First-principles data

ZrO2(001) thin-film capacitor (monoclinic P21/c phase, Pt(110) electrodes, short-circuited), 8-cation-layer film on the polar-phase lattice, 2-fold axis a parallel to the polar phase's long axis, fcc Pt coherently strained to the film, sharp interfaces, monodomain
functional: PBEsol with a finer k-mesh on r2SCAN+rVV10 geometries
remark: not checked against measurements; the electrode is strained by up to 5.3%; an electrode reconstructed; an electrode reconstructed in the reference capacitor
relative energy E_rel (reference: same electrode/film/electrode stack with a polar film): -30 meV per formula unit

amorphous Ga-Zn oxide (Ga:Zn = 1:1), O atom (bonded to 2 Ga and 1 Zn; 3.42 Å from the defect) at an O vacancy holding one H (charge -1; as H on metal; the missing O was bonded to 1 Ga and 2 Zn; nearest metals Zn at 1.5 Å, Zn at 2.1 Å, Ga at 2.7 Å, Ga at 2.9 Å and Ga at 3.4 Å)
functional: r²SCAN
remark: not checked against measurements; a learned potential made the glass; metals trap two of the electrons; without the cell's charged background, about 0.2 eV higher per unit of positive charge; with the core hole its sign may differ
ΔE_B(O 1s, initial state) with respect to the pristine-film O average: 0.33 eV
O 1s binding energy shift in the initial-state approximation, relative to the same atom without the defect: -0.10 eV

zinc-blende boron nitride, pair made of a missing B atom and Si on the B site, charge +1, spin 3/2, about Cs symmetry, nucleus: B with 4 N at 1.53 to 1.58 Å, 3.1 Å from the atom with the most spin, mean of 4 alike
functional: HSE
remark: in a test radical the isotropic part was over 25% off the all-electron value
isotropic component of the boron-11 hyperfine interaction: -6.76 MHz
dipolar hyperfine coupling T of ¹¹B (A∥ = a_iso + 2T): 1.07 MHz

zinc-blende GaP (space group F-43m), Zn on Ga's site next to interstitial H, in its lowest form at each charge
functional: r²SCAN
remark: not checked against measurements
lowest principal value of the force dipole tensor at defect charge q = 0 (positive when it dilates the crystal): 3.9 eV
middle principal value of the elastic dipole tensor P_ij at q = 0 (positive = expands the crystal): 3.9 eV
elastic dipole tensor, max. principal value (q = 0, > 0 for expansion): 6.6 eV

InGaZnO4 (amorphous, initially bare) after 2-for-1 substitution of F for O at 3.4 O sites per square nanometer, surface unit cell of 1.16 nm²
functional: r2SCAN+rVV10
remark: a rebuilt layer, which a real surface needn't reach; one patch of a glass that a learned potential made
no. of broken back bonds (whole cell): 4

exit-channel complex of the gas-phase protolysis WBr5 + HN(CH3)2 ⟶ W(N(CH3)2)Br4 + HBr, doublet state
functional: PW6B95-D3(BJ)//ωB97X-D3(BJ)
remark: not checked against measurements; strong spin-orbit coupling is left out
enthalpy at 298 K with respect to the infinitely separated reactants: -20.8 kJ mol⁻¹

(101) surface of α-cristobalite SiO2 with a single-silanol density of 4.9 nm⁻², O atom (in C4H12NO3Si; bonded to H and O; accepting an H bond from O, donating an H bond to O) of the adsorbed product of the step O-SiH2(NHtBu)* + O3 → O-SiH(NHtBu)(OOOH)* (earlier: SiH2(NHtBu)2 binds at O-H and loses NHtBu as tBuNH2), adsorption density 0.61 nm⁻²
functional: r2SCAN on r2SCAN+rVV10 geometries
remark: the product may have lower forms; less sure, as electrons probably drifted into a level that the hole pulls down
net Bader charge of the core-ionized oxygen atom, core-hole charge included: -0.40 e
ΔN_Bader of the adsorbate (core-hole state minus ground state, overestimates charge transfer): 0.13

rutile stannic oxide (space group P4_2/mnm, no. 136), Cr on the Sn site, charge -1, spin 3/2, about D2h symmetry, nucleus: Cr with 6 O at 2.02 to 2.03 Å, part of the defect and with the most spin
functional: PBEsol on HSE06 geometries
remark: transition-metal guests' couplings missed their lab check; not a gapped ground state in this method; the orbital term is left out, and may be large
A_iso(⁵³Cr): 23.4 MHz
axial part (A∥ − A_iso)/2 of the ⁵³Cr hyperfine tensor: -0.93 MHz